DFT results

Interstitial H (charge 0; as H on metal; nearest metals Zn at 1.7 Å, Zn at 1.9 Å, Zn at 2.5 Å, Zn at 3.1 Å and Zn at 3.1 Å) in amorphous In-Zn mixed oxide with a molar In-to-Zn ratio of 1:1 was studied in hybrid DFT (HSE06) (remark: not checked against measurements; a learned potential made the glass; the structure isn't a minimum in HSE06), where its energy relative to the mean of the two neighbouring charge states (positive if this form is never stable, counting only the hydride at -1) equals 2.39 eV.